According to r2SCAN+SOC, Ti3Pt2Ga (P4/mmm) has a ΔE$_f$ of -0.8 eV per atom.

At the r2SCAN+D3(BJ) level, Ta4V4AlSn3 (P2/m) shows a ΔE$_f$ of 0.0 eV per atom.

According to MACE-MPA-0 (machine-learned potential), ordered Sn$_{0.5}$Ge$_{0.4}$Si$_{0.1}$ (R3m) has a ΔE$_f$ of 0.1 eV per atom.

At the SevenNet-l3i5 (machine-learned potential) level, In$_4$BPSb$_4$ (R3m) shows a ΔE$_f$ of 0.3 eV per atom.

According to PET-OMAD-S (machine-learned potential), Sn5SSe2Te2 (R3m) has a ΔE$_f$ of -0.4 eV per atom.

At the r2SCAN-L level, Au2SiS3 (Cc) shows a ΔE$_f$ of -0.3 eV per atom.

At the r2SCAN level, Pd$_9$MgZn$_2$ (P$\bar{3}$m1) shows a ΔE$_f$ of -0.4 eV per atom.

According to PET-OMat-S (machine-learned potential), Ta$_4$FeCo (I422) has a ΔE$_f$ of -0.2 eV per atom.

According to r2SCAN, HfW$_2$NbSi$_4$ (Pm) has a ΔE$_f$ of -0.4 eV per atom.

At the MS-B86bl level, BaScAu2 (P4/mmm) shows a ΔE$_f$ of -0.7 eV per atom.

At the rSCAN level, Cu$_3$PSe$_4$ (P$\bar{4}$3m) shows a ΔE$_f$ of -0.2 eV per atom.

According to PBEsol, MgCu$_2$GeTe$_3$Se (Cm) has a ΔE$_f$ of -0.3 eV per atom.

According to LDA, InTaO$_4$ (Cmmm) has a ΔE$_f$ of -2.7 eV per atom.

According to SevenNet-0 (machine-learned potential), PtPd$_5$As (P4/mmm) has a ΔE$_f$ of -0.2 eV per atom.

At the rMS-RPBEl level, Ni$_2$B (P6$_3$/mmc) shows a ΔE$_f$ of -0.1 eV per atom. Experimentally, Ni2B (tetragonal, I4/mcm) has a formation enthalpy of -63.8 kJ/mol (298 K).

At the AM05 level, Ga$_3$AlPAs$_3$ (Pmm2) (remark: doubtful: it includes the strain energy of another functional's geometry) shows a ΔE$_f$ of -0.4 eV per atom.